DFT results

## α-cristobalite SiO<sub>2</sub>(101) slab with 4.9 single Si–OH groups per square nanometer of surface, reaction O-Zr(NMe2)3* + H2S → O-Zr(NMe2)2(SH)* + HNMe2 (co-reactant's ligand exchange; following O-H* + Zr(NMe2)4 → O-Zr(NMe2)3* + HNMe2; the grafted Zr is bonded to one O and one OH of the surface), simulation cell of area 1.63 nm²
r2SCAN+rVV10 results
remark: the starting surface has a lower form
highest occupied orbital energy E<sub>HOMO</sub> of the reacted slab (vacuum level at zero, any gaseous product desorbed): -5.46 eV
post-reaction slab LUMO (vs. vacuum, any volatile product removed): -1.50 eV
outward dipole moment change Δμ per cell after the reaction step, relative to the surface before it, excluding any gas-phase product: -0.04 e Å